Au_Co in L12 Co3Ti (substitution level 1/24) was studied in r²SCAN (remark: doubtful), where its substitutional energy equals 0.17 eV.